Calculated properties

Q: What does DFT (LDA) give for Mg4ZrTi3O12 (P-1) (remark: doubtful: it includes the strain energy of another functional's geometry)?
A: The energy of mixing from MgTiO3 and MgZrO3 in the Pnma structure is 10.58 meV/atom.

Q: What does rigid-ion Morse (force field) give for Mg2ZrTiO6 (P21/c) (remark: doubtful: the cell and its end members may not have kept one structure)?
A: The energy of mixing from MgTiO3 and MgZrO3 in the Pnma structure is 2.185 meV/atom.